With r²SCAN, we obtain for the (01-12) facet of rhombohedral NiRhF$_6$ (nickel rhodium fluoride) [R-3, no. 148] (a half layer of F termination above 2 F and NiRh) an outer atoms move out from slab middle (F) of 0.01 Å.
Calculations on orthorhombic Nb-Pt compound NbPt(101) surface [Pmma, no. 51] (Nb termination above Pt) with r²SCAN yield an outer atoms move out from slab middle (Nb) of -0.26 Å.
With r²SCAN, we obtain for Nowotny–Juza LiCdAs(110) surface (LiCdAs termination above LiCdAs) an outer atoms move out from slab middle (Li) of 0.04 Å, an outer atoms move out from slab middle (Cd) of -0.42 Å and an outer atoms move out from slab middle (As) of 0.14 Å.
With r2SCAN+U, we obtain for monoclinic K$_2$NiZr$_2$F$_{12}$·6H$_2$O(001) surface [P2$_1$/c, no. 14] (H termination above 2 F) an outer atoms move out from slab middle (H) of -0.49 Å.
With r²SCAN, we obtain for the (011) surface of Mn3B4 [Immm] (ending in half a plane of Mn over Mn and B) an outer atoms move out from slab middle (Mn) of -0.15 Å.
Calculations on triclinic C$_{10}$H$_8$CoN$_8$O$_2$(100) surface [P-1, no. 2] (a half layer of O$_2$H$_2$ termination above a half layer of H, CNH$_2$ (out of C$_2$N$_2$H$_2$), a half layer of C, H, CN (out of C$_2$N$_2$H$_2$), a half layer of H, H, a half layer of O$_2$H$_2$ and N) with r2SCAN+rVV10 yield an outer atoms move out from slab middle (H) of -0.21 Å and an outer atoms move out from slab middle (O) of -0.21 Å.
With r²SCAN, we obtain for the (001) facet of orthorhombic Ba$_3$Cu$_2$O$_5$ (barium copper oxide) [Immm, no. 71] (BaO termination above CuO) an outer atoms move out from slab middle (Ba) of 0.02 Å and an outer atoms move out from slab middle (O) of -0.02 Å.
Calculations on monoclinic Sr-Cu-Ga compound Sr$_3$Cu$_2$Ga$_4$(20-1) surface [C2/m, no. 12] (a half layer of Sr termination above Cu) with r²SCAN yield an outer atoms move out from slab middle (Sr) of -0.20 Å.